## ordered Hf0.75Zr0.25O2 (P1, No. 1)
MACE-MPA-0 (machine-learned potential) results
K0: 203 GPa

## ZnPd4Mn (P2_1/m, No. 11)
MACE-MPA-0 (machine-learned potential) results
remark: not the ground state
K0: 137 GPa

## Ge5Si9 (C2, No. 5)
GFN1-xTB (tight binding) results
K0: 80 GPa

## Ge4SSe2Te (Pm, No. 6)
rev-vdW-DF2 results
K0: 29 GPa

## SnTiMg2O6 (R3, No. 146)
PBEsol results
K0: 160 GPa

## AlRu2Ta (P4/mmm, No. 123)
PET-MAD-S 1.6 (machine-learned potential) results
K0: 204 GPa

## CdPbCs2Br6 (P4/mmm, No. 123)
PET-OMat-S (machine-learned potential) results
K0: 21 GPa

## L12 Au3Pt
EAM (force field) results
K0: 141 GPa

## Zn2NCl (R3m)
PBE+D3(BJ) results
K0: 49 GPa

## Ga4Se3S (Cm)
MACE-MPA-0+D3(BJ) (machine-learned potential) results
K0: 37 GPa

## VCoP2 (P6_3/mmc, No. 194)
MACE-MPA-0 (machine-learned potential) results
K0: 197 GPa

## PtTiSiGe (Pmn2_1, No. 31)
PET-OMAD-S (machine-learned potential) results
K0: 144 GPa

## Sn2Zn2GeO8 (C2/m, No. 12)
MACE-MPA-0 (machine-learned potential) results
K0: 56 GPa

## Cu3AgNa2Cl6 (P31m, No. 157)
PET-OMat-S (machine-learned potential) results
K0: 32 GPa

## Pt2Ni2Si3Ge (I4mm)
PET-OMat-S (machine-learned potential) results
K0: 158 GPa

## Mg2Na4SeS3 (Fmm2, No. 42)
MACE-MPA-0 (machine-learned potential) results
K0: 28 GPa

## NbTaLuYO8 (P2, No. 3)
MACE-MPA-0 (machine-learned potential) results
K0: 126 GPa

## CuCo (P4/mmm, No. 123)
MEAM (force field) results
K0: 174 GPa

## ZnHg3Cd2Se6 (Cm, No. 8)
PET-MAD-S 1.6 (machine-learned potential) results
K0: 49 GPa

## In2CO (P3m1, No. 156)
SevenNet-l3i5 (machine-learned potential) results
K0: 94 GPa

## GaScO3 (R32, No. 155)
SevenNet-l3i5 (machine-learned potential) results
K0: 181 GPa

## wurtzite SiGe (P63mc)
r²SCAN results
K0: 84 GPa

## NiCoV2Si8 (C2/m, No. 12)
MACE-MPA-0 (machine-learned potential) results
K0: 112 GPa

## InAlSc3N5 (Cm, No. 8)
PET-MAD-S 1.6 (machine-learned potential) results
K0: 203 GPa